We ran ωB97M-V//r2SCAN+rVV10 on the etch reaction ZrF4(s) + 3 iPrOH(g) → ZrF(OiPr)3(g) + 3 HF(g) of bulk ZrF4 (space group C2/c) (remark: only r2SCAN+rVV10 has a lab check's verdict) and found that its overall ΔE per removed atom is 3.79 eV.

When the gas-phase dissociative ionization e⁻ + Ga(vinyl) → Ga + C2H3⁺ + 2 e⁻ is calculated with B2GP-PLYP-D3(BJ)//ωB97X-D3(BJ) (remark: not checked against measurements), the thermodynamic threshold (T = 0 K) is 11.65 eV.

We ran r2SCAN+rVV10 on a (111) slab in vacuum with 5 cation layers cleaved from bulk cubic HfO<sub>2</sub> (space group P-43m) (1 HF(ads) per side per cell, cell area 44 Å²) (remark: not checked against measurements; the film left that phase as it relaxed, and what it became depends on the search) and found that its surface excess energy per unit area relative to the parent crystal and gaseous HF at 0 K, averaged over both sides is 0.557 J/m^2 and its relative energy (references: bulk monoclinic P21/c and free HF, 0 K) is 306.4 meV per cation.

When the As–vacancy complex (AsN–VGa) in wurtzite GaN (space group P6<sub>3</sub>mc, No. 186) (net spin moment: 0 μB for charge -1, 1 μB for charge -2) is calculated with r2SCAN meta-GGA (remark: the same atoms are lower as another defect; one charge is never the lowest (negative U); such barriers missed their lab check, and real ones can be far lower), the ΔE<sub>b</sub> for electron capture, q = -1 (classical, from potential energy curves along the configuration coordinate) is 0.01 eV, the Marcus electron-capture barrier, q = -1 is 0.01 eV, the classical activation energy for hole capture at charge -2, from the CC diagram is 1.80 eV and the activation barrier for capture of a hole at charge -2, Marcus model is 1.06 eV.